Formula, System, Functional, Final length of the B-Si bond formed in the reaction [Å]
hydrogen-terminated Si(111) surface, "reaction BCl3(g) + H* → BCl2* + HCl(g) (exchange with a surface group; the two bonds swap partners) at a surface Si atom, 1.15 nm² cell", r²SCAN+rVV10, 2.02